Computed values

Compound, Space group, Functional, Calculated density [g/cm^3], Decomposition energy (negative if stable) [meV per atom], Cohesive energy [eV per atom]
cubic Ac2Sn2O7, Fd-3m, r2SCAN, 8.18, -105, 5.80